Simulation summary

Ga3 Pt2 Ru1 Sc3 (P6̄2m)
functional: r²SCAN
interband ε2 averaged over 800–2500 nm: 34